Simulation summary

monocation [Pt(NH$_{2}$OH)(OH)(H$_{2}$O)$_{2}$]⁺ in water solution, square planar, singlet, ligand bound by 1 amine N, protonated at O on N; ligand, in any protonation state: hydroxylamine | ωB97M-V/SMD//B3LYP-D4 with no outer waters | partial charge on Pt from IAO population analysis: 0.85 e | IAO charge on the NH$_{2}$OH ligand: 0.25 e | IAO group charge averaged over the water ligands: 0.20 e | hydroxo ligand charge q(OH) from IAO population analysis: -0.50 e | IAO charge on the most positive H: 0.451 e
monocation [Pt(C$_{3}$H$_{3}$O$_{4}$)(H$_{2}$O)$_{3}$]⁺ in water solution, square planar, singlet, ligand bound by 1 carboxyl O, protonated at carboxyl O; ligand, in any protonation state: malonate | ωB97M-V/SMD//B3LYP-D4 with no outer waters | partial charge on Pt from IAO population analysis: 0.94 e | intrinsic atomic orbital charge on the malonate ligand: -0.54 e | IAO group charge averaged over the water ligands: 0.20 e | IAO charge on the most positive H: 0.456 e